Simulation summary

Within r²SCAN, Zr3RhCu2Al3 (P-62m) (remark: metallic, and in good metals electrons carry most of the heat) is found to have a κ_e (Wiedemann–Franz, 300 K) of 13 W/(m·K), a Pugh's ductility index (B/G) of 2.05, a longitudinal wave velocity of 5.99 km/s, a transverse sound velocity of 3.26 km/s, a Debye-averaged speed of sound of 3.63 km/s, a Debye temp. of 423 K and a minimum lattice thermal conductivity of 1.1 W/(m·K).
Within r²SCAN+rVV10, bismuthyl nitrate (Aem2) is found to have a mean net atomic charge of Bi from Bader analysis of 2.03 e, a mean net atomic charge of N from Bader analysis of 0.90 e and a mean net atomic charge of O from Bader analysis of -0.73 e.
Within r²SCAN, Mg2Pd4BiSb (R-3m) is found to have a PDOS(E_F) of palladium 4d orbitals per eV per atom of Pd of 0.20, a PDOS(E_F) of bismuth 6s orbitals per eV per atom of Bi of 0.061, a PDOS(E_F) of bismuth 6p orbitals per eV per atom of Bi of 0.51, a PDOS(E_F) of antimony 5s orbitals per eV per atom of Sb of 0.095 and a PDOS(E_F) of antimony 5p orbitals per eV per atom of Sb of 0.46.
Ca2Cu4GeSi3 (P-4m2) was studied in r²SCAN, where its width of the hyperbolic region equals 0.00 eV and its average interband ε₂ between 800 and 2500 nm equals 23.
BaTb2ZnO5 (Pnma) was studied in r²SCAN, where its modulus of rigidity (G) equals 67.4 GPa, its Young's modulus (Y) equals 174 GPa, its Poisson's ratio ν equals 0.29, its density equals 7.94 g/cm³, its bulk modulus under hydrostatic loading equals 139 GPa and its universal anisotropy equals 0.64.
Ba2AuZn3Ge4 (P-4m2) was studied in r²SCAN, where its Re(ε) at 633 nm equals 5.0 and its imaginary relative permittivity (2nk) at 633 nm equals 17.
potassium tetrafluoroargentate(III) (I4/mcm) was studied in HSE, where its computed E_g equals 3.86 eV.
Ba2CaPd4Ge3 (P-4m2) was studied in r²SCAN, where its mean atomic volume equals 22.2 Å³/atom.
Within r²SCAN, VRh2Ir8 (C2/m) is found to have a ρλ figure of merit along the worst transport axis of 8.38 ×10⁻¹⁶ Ω m².
MgNiSnO4 (Imma) was studied in r²SCAN+U, where its absolute value of eQV_zz/h at the nickel nucleus equals 10.2 MHz, its highest Ni NQR frequency equals 5.13 MHz, its zz component of the Sn electric-field-gradient tensor in its principal axis system equals -10.6 ×10²¹ V/m² and its η of the EFG at Sn equals 0.59.
SrMg2BiSb (P3m1) was studied in r²SCAN shifted to the HSE06 gap + SOC, where its ordinary refractive index at 589 nm equals 4.02 and its real part of the refractive index for E ∥ c at 589 nm equals 4.16.
Ba3Pb2(BO3)3Cl (C2221) was studied in r²SCAN, where its hole eff. mass (c direction) equals 0.87 m0, its a-axis hole effective mass equals 1.2 m0 and its m_h* (∥ b) equals 1.7 m0.
Within r²SCAN, TlAg(BF4)2 (R-3) is found to have an in-plane electron effective mass m*_ab of 0.82 m0 and a conduction-band effective mass along c of 0.72 m0.
Sr2MnGeSe5 (Cmc21) was studied in r²SCAN+rVV10, where its volume dependence of the magnetic moment, ∂ln m/∂ln V equals 0.07 and its bulk modulus under hydrostatic loading equals 42.3 GPa.
Within r²SCAN+U, Fe3(SO4)4·2H2O (P21/c) is found to have an electron occupation of the 3d subshell per iron atom of 5.8, a Fe 3d-band center vs. VBM (occupied states) of -6.22 eV, an electron occupation of the 1s subshell per hydrogen atom of 0.3, a H 1s-band center vs. VBM (occupied states) of -8.74 eV, an electron occupation of the 3p subshell per sulfur atom of 1.2 and a S 3p-band center vs. VBM (occupied states) of -8.12 eV.
Within r²SCAN, Y3Zn2Al (P-3m1) is found to have a mean atomic volume of 23.0 Å³/atom.
BaMg2As2 (Fddd) was studied in r²SCAN+rVV10 shifted to the HSE06 gap, where its refractive index n_a at 589 nm equals 3.29, its index of refraction for b-polarized light (589 nm) equals 3.56 and its real part of the refractive index for E ∥ c at 589 nm equals 3.20.
C17H12ClNO5 (P-1) was studied in r²SCAN+rVV10, where its mean net atomic charge of C from Bader analysis equals 0.38 e, its mean net atomic charge of H from Bader analysis equals 0.09 e, its mean net atomic charge of O from Bader analysis equals -1.19 e, its mean net atomic charge of N from Bader analysis equals -1.31 e and its mean net atomic charge of Cl from Bader analysis equals -0.25 e.
Within r²SCAN, CaMg2In9 (P4/mmm) is found to have a bulk modulus B_0 of 44 GPa.
Within r²SCAN, Mg6IrPd5 (Cmmm) is found to have a Re(ε) at 633 nm of -9.3 and an imaginary relative permittivity (2nk) at 633 nm of 15.
Within r²SCAN, Mg2NiZn2 (Ibam) is found to have a volume-normalised absorption cross-section of a small spherical particle in water over 400–700 nm of 12 μm²/μm³ and a volume-normalised absorption cross-section of a small spherical particle in water over 700–1350 nm of 2.6 μm²/μm³.
Within r²SCAN, VMo2Al (Ama2) is found to have a modulus of rigidity (G) of 115 GPa, a Young's modulus (Y) of 293 GPa, a Poisson's ratio ν of 0.28, a density of 7.66 g/cm³, a bulk modulus under hydrostatic loading of 217 GPa and a universal anisotropy of 0.19.
Cu3MgCo4O12 (Im-3) was studied in r²SCAN+U, where its absolute value of eQV_zz/h at the magnesium nucleus equals 0.295 MHz, its highest Mg NQR frequency equals 0.088 MHz, its zz component of the Co electric-field-gradient tensor in its principal axis system equals -1.03 ×10²¹ V/m², its η of the EFG at Co equals 0.50, its absolute value of eQV_zz/h at the cobalt nucleus equals 10.5 MHz and its highest Co NQR frequency equals 2.19 MHz.
SmMn2Si2 (I4/mmm) was studied in r²SCAN, where its reflectance dip wavelength equals 410 nm and its dip reflectivity R_dip equals 43 %.